interstitial N at the coincidence interface of Si-terminated CoSi2(111) with β-Si3N4(0001), one impurity atom per 0.49 nm², near-coincidence match of 4:1 surface cells, in-plane rotation 0°, misfit accommodated by straining Si3N4 -1.2% and -1.2% by r2SCAN (remark: not checked against measurements; an idealized interface, with no sites tried inside the Si3N4; depends on the coverage, as the cell is narrow; may not be fully relaxed; the fracture surfaces are metastable; holds only for this coverage, as the guest rebuilds the face; includes a transfer of charge that parted faces wouldn't have) → free-surface segregation energy from its most stable form, which pushes one Co off its site into an interstice, in bulk CoSi2 (negative if bound) (solute on the Si3N4 fracture surface) -0.63 eV
interstitial B at the coincidence interface of Si-terminated CoSi2(111) with Ti(0001), one solute atom per 0.86 nm², matched at 7:12 surface cells, rotated by 10.9°, Ti strained by -2.2% and -2.2% by r2SCAN (remark: not checked against measurements; an idealized interface, with no sites tried inside the Ti; the partner has distorted; it's nearly two separate defects in one place; the fracture surfaces are metastable; the host has moments that may be an artifact; the interface was relaxed in a higher electronic state; on the faces it's nearly two separate defects; the conductor would break within itself first) → free-surface segregation energy from its most stable form, which pushes one Co off its site into an interstice, in bulk CoSi2 (negative if bound) (solute on the CoSi2 fracture surface) -0.75 eV